Calculated properties

hybrid DFT (HSE06) run on Ag2Br3INa2 in P4/mmm, no. 123 (remark: doubtful: the cell and its end members may not have kept one structure) finished: energy of mixing ΔE_mix (reference states: Na4Br3I and Ag4Br3I, both in space group Pm-3m) = 14.43 meV/atom